Calculated properties

Crystal  Case  Method  Result
isolated system of one neutral iodine atom and one neutral tungsten atom  energetically most favorable electronic state identified  scalar-relativistic r²SCAN  excitation energy from the lowest to the next electron configuration found at 2 Å 0.48 eV; excitation energy from the lowest to the next electron configuration found at 2.2 Å 0.85 eV
isolated system of one neutral hydrogen atom and one neutral selenium atom  energetically most favorable electronic state identified  scalar-relativistic r²SCAN  excitation energy from the lowest to the next electron configuration found at 0.05 Å 0.45 eV; excitation energy from the lowest to the next electron configuration found at 0.07 Å 0.42 eV; excitation energy from the lowest to the next electron configuration found at 0.1 Å 0.43 eV; excitation energy from the lowest to the next electron configuration found at 0.125 Å 0.55 eV; excitation energy from the lowest to the next electron configuration found at 0.15 Å 0.71 eV; excitation energy from the lowest to the next electron configuration found at 0.2 Å 0.95 eV
isolated system of one neutral scandium atom and one neutral arsenic atom  energetically most favorable electronic state identified  scalar-relativistic r²SCAN  excitation energy from the lowest to the next electron configuration found at 1 Å 0.73 eV; excitation energy from the lowest to the next electron configuration found at 1.1 Å 0.31 eV; excitation energy from the lowest to the next electron configuration found at 1.3 Å 0.52 eV; excitation energy from the lowest to the next electron configuration found at 1.4 Å 0.36 eV; excitation energy from the lowest to the next electron configuration found at 1.6 Å 0.13 eV; excitation energy from the lowest to the next electron configuration found at 1.8 Å 0.35 eV
isolated system of one neutral molybdenum atom and one neutral tellurium atom  energetically most favorable electronic state identified  scalar-relativistic r²SCAN  excitation energy from the lowest to the next electron configuration found at 2.2 Å 0.89 eV
isolated system of one neutral helium atom and one neutral scandium atom  energetically most favorable electronic state identified  scalar-relativistic r²SCAN  excitation energy from the lowest to the next electron configuration found at 0.05 Å 0.36 eV; excitation energy from the lowest to the next electron configuration found at 0.07 Å 0.66 eV; excitation energy from the lowest to the next electron configuration found at 0.125 Å 0.62 eV; excitation energy from the lowest to the next electron configuration found at 0.15 Å 0.58 eV; excitation energy from the lowest to the next electron configuration found at 0.6 Å 0.63 eV; excitation energy from the lowest to the next electron configuration found at 0.7 Å 0.16 eV
isolated system of one neutral zirconium atom and one neutral lead atom  energetically most favorable electronic state identified  scalar-relativistic r²SCAN  excitation energy from the lowest to the next electron configuration found at 0.8 Å 0.84 eV; excitation energy from the lowest to the next electron configuration found at 0.9 Å 0.82 eV; excitation energy from the lowest to the next electron configuration found at 1 Å 0.82 eV; excitation energy from the lowest to the next electron configuration found at 1.1 Å 0.82 eV; excitation energy from the lowest to the next electron configuration found at 1.2 Å 0.81 eV; excitation energy from the lowest to the next electron configuration found at 1.3 Å 0.72 eV
an isolated pair of neutral Ta and Pt atoms  lowest electronic state found  scalar-relativistic r²SCAN  excitation energy from the lowest to the next electron configuration found at 0.45 Å 0.80 eV; excitation energy from the lowest to the next electron configuration found at 0.5 Å 0.95 eV; excitation energy from the lowest to the next electron configuration found at 0.6 Å 0.38 eV; excitation energy from the lowest to the next electron configuration found at 0.7 Å 0.08 eV; excitation energy from the lowest to the next electron configuration found at 0.8 Å 0.31 eV; excitation energy from the lowest to the next electron configuration found at 0.9 Å 0.39 eV
isolated system of one neutral hafnium atom and one neutral lead atom  energetically most favorable electronic state identified  scalar-relativistic r²SCAN  excitation energy from the lowest to the next electron configuration found at 1.1 Å 0.23 eV; excitation energy from the lowest to the next electron configuration found at 1.2 Å 0.12 eV; excitation energy from the lowest to the next electron configuration found at 1.3 Å 0.01 eV; excitation energy from the lowest to the next electron configuration found at 1.4 Å 0.21 eV; excitation energy from the lowest to the next electron configuration found at 1.5 Å 0.07 eV; excitation energy from the lowest to the next electron configuration found at 1.6 Å 0.11 eV